* an adlayer of CO on Co/Si-terminated CoSi2(110), 1.21 nm² cell: harmonic free energies on r2SCAN+rVV10//rev-vdW-DF2 (remark: not checked against measurements; rough, and ignores reactions) equilibrium coverage (200 °C, under 10 Pa of CO) 4.9 per nm², equilibrium coverage (300 °C, under 10 Pa of CO) 4.9 per nm², equilibrium coverage (400 °C, under 10 Pa of CO) 4.9 per nm²
* adsorbed layer of hydrogen atoms on ScSi(010) (Sc/Si-terminated, unit cell with c < a < b), simulation cell of 1.16 nm² in the surface plane: harmonic free energies on RPBE//rev-vdW-DF2 (remark: not checked against measurements; rough, and ignores reactions) equilibrium coverage (200 °C, under 10 Pa of H2) 0.0 per nm², equilibrium coverage (300 °C, under 10 Pa of H2) 0.0 per nm², equilibrium coverage (400 °C, under 10 Pa of H2) 0.0 per nm²
* adsorbed layer of atomic fluorine on MoSi<sub>2</sub>(110) (tetragonal phase, Mo/Si-terminated), simulation cell of 1.25 nm² in the surface plane: harmonic free energies on RPBE//rev-vdW-DF2 (remark: not checked against measurements; rough, and ignores reactions; a lower bound, as no denser layer was counted) equilibrium coverage (200 °C, under 10 Pa of F2) 16.8 per nm², equilibrium coverage (300 °C, under 10 Pa of F2) 16.8 per nm², equilibrium coverage (400 °C, under 10 Pa of F2) 16.8 per nm²
* an adlayer of NO on Hf/N-terminated HfN(100), 1.03 nm² cell: harmonic free energies on RPBE//rev-vdW-DF2 (remark: not checked against measurements; rough, and ignores reactions) equilibrium coverage (400 °C, under 10 Pa of NO) 3.9 per nm²
* surface-bound PF<sub>3</sub> on the mixed Al/Ru-terminated (110) plane of RuAl, simulation cell of 1.01 nm² in the surface plane: harmonic free energies on RPBE//rev-vdW-DF2 (remark: not checked against measurements; rough, and ignores reactions) equilibrium coverage (200 °C, under 10 Pa of PF3) 3.0 per nm², equilibrium coverage (300 °C, under 10 Pa of PF3) 0.0 per nm², equilibrium coverage (400 °C, under 10 Pa of PF3) 0.0 per nm²
* AlF overlayer on Ir(111), simulation cell of 1.03 nm² in the surface plane: harmonic free energies on optB88-vdW//rev-vdW-DF2 (remark: not checked against measurements; rough, and ignores reactions) equilibrium coverage (200 °C, under 10 Pa of AlF) 13.6 per nm², equilibrium coverage (300 °C, under 10 Pa of AlF) 11.6 per nm², equilibrium coverage (400 °C, under 10 Pa of AlF) 11.6 per nm²
* PF<sub>3</sub> overlayer on Ru(0001), simulation cell of 1.02 nm² in the surface plane: harmonic free energies on rev-vdW-DF2 (remark: rough, and ignores reactions) equilibrium coverage (200 °C, under 10 Pa of PF3) 3.9 per nm², equilibrium coverage (300 °C, under 10 Pa of PF3) 3.9 per nm², equilibrium coverage (400 °C, under 10 Pa of PF3) 3.9 per nm²
* atomic H adlayer on Pt(111), simulation cell of 1.29 nm² in the surface plane: harmonic free energies on r2SCAN+rVV10//rev-vdW-DF2 (remark: rough, and ignores reactions) equilibrium coverage (200 °C, under 10 Pa of H2) 9.3 per nm², equilibrium coverage (300 °C, under 10 Pa of H2) 2.3 per nm², equilibrium coverage (400 °C, under 10 Pa of H2) 0.0 per nm²
* adsorbed layer of N atoms on Al-terminated NiAl(100), simulation cell of 1.0 nm² in the surface plane: harmonic free energies on rev-vdW-DF2 (remark: not checked against measurements; rough, and ignores reactions; a lower bound, as no denser layer was counted) equilibrium coverage (200 °C, under 10 Pa of N2) 12.1 per nm², equilibrium coverage (300 °C, under 10 Pa of N2) 12.1 per nm², equilibrium coverage (400 °C, under 10 Pa of N2) 12.1 per nm²
* NH<sub>3</sub> adsorbate layer on the Si termination of HfSi(210) (axis convention b < c < a), simulation cell of 1.07 nm² in the surface plane: harmonic free energies on rev-vdW-DF2 (remark: not checked against measurements; rough, and ignores reactions) equilibrium coverage (200 °C, under 10 Pa of NH3) 1.9 per nm², equilibrium coverage (300 °C, under 10 Pa of NH3) 0.0 per nm², equilibrium coverage (400 °C, under 10 Pa of NH3) 0.0 per nm²
* CO(ads) layer on ZrSi<sub>2</sub>(021) (Si-term., c < a < b), simulation cell of 0.92 nm² in the surface plane: harmonic free energies on optB88-vdW//rev-vdW-DF2 (remark: not checked against measurements; rough, and ignores reactions) equilibrium coverage (200 °C, under 10 Pa of CO) 0.0 per nm², equilibrium coverage (300 °C, under 10 Pa of CO) 0.0 per nm², equilibrium coverage (400 °C, under 10 Pa of CO) 0.0 per nm²
* layer of adsorbed NO on silicon-terminated Mo<sub>5</sub>Si<sub>3</sub> (110), simulation cell of 1.01 nm² in the surface plane: harmonic free energies on r2SCAN+rVV10//rev-vdW-DF2 (remark: not checked against measurements; rough, and ignores reactions; a lower bound, as no denser layer was counted) equilibrium coverage (200 °C, under 10 Pa of NO) 10.9 per nm², equilibrium coverage (300 °C, under 10 Pa of NO) 9.9 per nm²
* atomic Zn adlayer on Co(0001), simulation cell of 0.85 nm² in the surface plane: harmonic free energies on rev-vdW-DF2 (remark: not checked against measurements; rough, and ignores reactions; a lower bound, as no denser layer was counted) equilibrium coverage (200 °C, under 10 Pa of Zn) 18.8 per nm², equilibrium coverage (300 °C, under 10 Pa of Zn) 18.8 per nm²
* surface-bound NH<sub>3</sub> on the mixed Si/Ti-terminated (0001) plane of Ti<sub>5</sub>Si<sub>3</sub>, simulation cell of 1.44 nm² in the surface plane: harmonic free energies on optB88-vdW//rev-vdW-DF2 (remark: not checked against measurements; rough, and ignores reactions) equilibrium coverage (200 °C, under 10 Pa of NH3) 0.7 per nm², equilibrium coverage (300 °C, under 10 Pa of NH3) 0.0 per nm², equilibrium coverage (400 °C, under 10 Pa of NH3) 0.0 per nm²